First-principles data

| crystal | space group | system | functional | result |
|---|---|---|---|---|
| intermetallic MnNiSn(110) | No. 216 | film thickness 10.2 Å | r2SCAN | electronic density of states near the Fermi level (within about 0.2 eV) 0.477 states/eV per atom; max. atomic spin moment ms 4.135 μ_B |
| intermetallic Ag₃CuIn(100) | No. 62 | film thickness 7.0 Å | r2SCAN+D3(BJ)-ATM | electronic density of states near the Fermi level (within about 0.2 eV) 0.300 states/eV per atom |